Calculated properties

YTi<sub>0.875</sub>V<sub>0.125</sub>O<sub>3</sub> (Pnma), disordered solid solution
functional: r2SCAN+U
mean magnitude of m<sub>s</sub>(Ti) inside atomic spheres: 0.63 μB
mean magnitude of m<sub>s</sub>(V) inside atomic spheres: 1.84 μB

Mn0.5Sc0.5CoSi (Pnma), random alloy
functional: r2SCAN
mean magnitude of m<sub>s</sub>(Mn) inside atomic spheres: 3.57 μB
mean magnitude of m<sub>s</sub>(Sc) inside atomic spheres: 0.11 μB
mean magnitude of m<sub>s</sub>(Co) inside atomic spheres: 0.49 μB

Co<sub>21</sub>GaTiB<sub>6</sub> (Fm-3m), disordered solid solution
functional: r2SCAN
mean magnitude of m<sub>s</sub>(Co) inside atomic spheres: 1.38 μB
mean magnitude of m<sub>s</sub>(Ti) inside atomic spheres: 0.39 μB
mean magnitude of m<sub>s</sub>(B) inside atomic spheres: 0.09 μB

Ni<sub>0.5</sub>Zn<sub>0.5</sub>Pt (P4/mmm), disordered solid solution
functional: r2SCAN
mean magnitude of m<sub>s</sub>(Ni) inside atomic spheres: 0.99 μB
mean magnitude of m<sub>s</sub>(Pt) inside atomic spheres: 0.16 μB

Mn<sub>0.733</sub>Zn<sub>0.267</sub>Ni (Pm-3m), disordered solid solution
functional: r2SCAN
mean magnitude of m<sub>s</sub>(Mn) inside atomic spheres: 3.70 μB
mean magnitude of m<sub>s</sub>(Ni) inside atomic spheres: 0.89 μB

YSi0.25Co0.75 (Cmcm), random alloy
functional: r2SCAN
mean magnitude of m<sub>s</sub>(Y) inside atomic spheres: 0.05 μB
mean magnitude of m<sub>s</sub>(Co) inside atomic spheres: 1.45 μB

SrV0.5Ru0.5O3 (Pm-3m), random alloy
functional: r2SCAN+U
mean magnitude of m<sub>s</sub>(Ru) inside atomic spheres: 1.06 μB
mean magnitude of m<sub>s</sub>(V) inside atomic spheres: 0.73 μB
mean magnitude of m<sub>s</sub>(O) inside atomic spheres: 0.09 μB

Cr0.75Fe2.25C (Pnma), random alloy
functional: r2SCAN
mean magnitude of m<sub>s</sub>(Fe) inside atomic spheres: 2.40 μB
mean magnitude of m<sub>s</sub>(Cr) inside atomic spheres: 1.15 μB
mean magnitude of m<sub>s</sub>(C) inside atomic spheres: 0.07 μB